Computed values

PBE0-D3(BJ) predicts that the gas-phase reaction GeMeCl3 → GeMeCl2 + Cl has a Ge-L bond length in the reactant (L = leaving ligand, bound through Cl) of 2.133 Å, a total Mayer-Wiberg bond order to the leaving ligand of 0.88, a reciprocal of the compliance constant of the bond that breaks of 255 N/m, a Bader fragment charge of the leaving ligand before dissociation of -0.54 e and a bond snapping energy (electronic, unrelaxed fragments) of 398 kJ/mol.